ZnRu4Hf5 [P4/mmm] by r²SCAN => ΔE_f -0.73 eV atom⁻¹
W3TaN4 [P-6m2] by r2SCAN+SOC (remark: doubtful: it includes the strain energy of another functional's geometry) => ΔE_f -0.42 eV atom⁻¹